With GGA-PBE, we obtain for selenium on the antimony site in GaAlSbBi (space group R3m, #160) (site fraction 1/7) a cell parameter a of 4.465 Å, a length of lattice vector c of 21.94 Å, an avg. dopant–NN distance (4 neighbors) of 2.681 Å and a relative variation of the volume per atom of -0.309 %.